{"compound": "intermetallic CsCd2", "space_group": "Imma", "method": "DFT (PBEsol)", "remark": "without LO-TO splitting", "top optical phonon [cm-1]": 90}
{"compound": "silver germanide Ag3Ge", "space_group": "Pm-3m", "method": "DFT (PBEsol)", "energy of formation [eV/atom]": 0.07}